[WC] Ag₂In₂MgSr (11-20) [P-3m1], d_slab = 9.4 Å (remark: doubtful: it includes the strain energy of another functional's geometry): surface formation energy = 0.90 J/m²